Simulation summary

Crystal & Space group & Case & Theory & Result \\
\hline
Sc$_2$CoSnO$_6$ & R3 & - & DFT-LDA & theoretical occupied-unoccupied gap 0.000 eV \\
Na$_4$MoN$_2$O$_2$ & P$\bar{1}$ & F substitutional on O (F$_\text{O}$) (4-fold site), sublattice concentration 1/8 & r2SCAN meta-GGA & theoretical occupied-unoccupied gap 0.995 eV \\
Sc2GaAl2N5 & Imm2 & neutral N interstitial, 50-atom cell & HSE06 hybrid DFT & theoretical occupied-unoccupied gap 1.918 eV; total magnetization of the cell 1 μ_B; maximum site-projected spin moment 0.212 μ_B \\
MgHgZn4Te6 & P3m1 & Al substituting for Zn (site 2 of 4), 25% Al & DFT-LDA & theoretical occupied-unoccupied gap 0.000 eV \\